DFT results

Compound  Symmetry  Theory  VBM depth below vacuum [eV]
ZnGaAlO4 (110) surface  Imma, orthorhombic  r²SCAN  6.25
Ba2MgUO6 (110) surface  Fm-3m, cubic  r²SCAN  5.45